r2SCAN meta-GGA predicts that Mo<sub>2</sub>ULi<sub>2</sub>O<sub>10</sub> in P-1 has a hole effective mass m<sub>h</sub>* at 7° from [010] of 11 m_e, a valence-band hole effective mass at an angle of 15° to the reciprocal axis a* of 14 m_e and a hole eff. mass (5° from ab-plane normal) of 27 m_e.
HSE06 hybrid DFT gives KB<sub>5</sub>O<sub>6</sub>(OH)<sub>4</sub>·2H<sub>2</sub>O in Aea2 a calculated bandgap energy of 7.6 eV.
r2SCAN+U predicts that CuTi<sub>3</sub>Sn<sub>2</sub>P<sub>6</sub>O<sub>24</sub> in P1 has a stiffness coefficient c<sub>24</sub> of -2.0 GPa, a stiffness coefficient c<sub>25</sub> of 3.5 GPa, a stiffness coefficient c<sub>26</sub> of 2.7 GPa, a stiffness coefficient c<sub>34</sub> of -3.1 GPa, a stiffness coefficient c<sub>35</sub> of 2.7 GPa and a stiffness coefficient c<sub>36</sub> of -1.9 GPa.
r2SCAN meta-GGA gives Ti2PtCu2AuZn2 in P-4m2 a product of resistivity and electron mean free path along the least favourable axis of 13.9 ×10⁻¹⁶ Ω m².
r2SCAN+U predicts that Ca2MnAlO5 in Ima2 has a shear modulus of 65.6 GPa, a Young's modulus of elasticity of 170 GPa, a Poisson's ratio (μ) of 0.30, a ρ of 3.73 g cm⁻³, a bulk modulus of elasticity of 138 GPa and an A^U of 0.33.
r2SCAN meta-GGA predicts that lithium pyrophosphate in P2<sub>1</sub>/c has a nearest-neighbour bond length d(P–O) of 1.51 Å and a nearest-neighbour bond length d(Li–O) of 1.86 Å.
r2SCAN meta-GGA predicts that Ga<sub>3</sub>Cu<sub>2</sub>Y<sub>2</sub> in Cmcm has a nearest-neighbour spacing d(Ga–Ga) of 2.45 Å, a nearest-neighbour bond length d(Cu–Ga) of 2.48 Å and a nearest-neighbour bond length d(Y–Ga) of 2.97 Å.
r2SCAN meta-GGA predicts that Ti2RhAu in P4/mmm has an average Bader volume of Ti of 10.4 Å3, an average Bader volume of Rh of 19.6 Å3 and an average Bader volume of Au of 22.0 Å3.